First-principles data

When an H atom (of a hydroxyl; nearest O at 0.989 and 1.69 Å; its O has Zn at 2.02 Å (which has 5 O), Zn at 2.14 Å (4 O), In at 2.40 Å (6 O)) at interstitial H (charge -1; as a hydroxyl; nearest metals Zn at 2.4 Å, Zn at 2.4 Å, Zn at 2.5 Å, In at 2.7 Å and Ga at 2.8 Å) in amorphous InGaZnO4 is calculated with HSE06 on r2SCAN geometries (remark: such values missed their lab check, which had only other elements; a learned potential made the glass; metals trap two of the electrons, and in HSE06 such forms are almost never as stable as charge +1; includes a lasting rearrangement of the glass), the quadrupole coupling C_Q of ²H is 0.219 MHz and the field-gradient asymmetry η is 0.04.